Simulation summary

crystal, space group, case, method, mean distance to the nearest neighbour [Å], shortest distance from In to its first shell of neighbours [Å], longest distance from In to its first shell of neighbours [Å]
YInSc2Al2N6, "Cm, no. 8", sheared by +4.5% between the [001] and [010] axes, r2SCAN meta-GGA, 2.133, 2.245, 2.383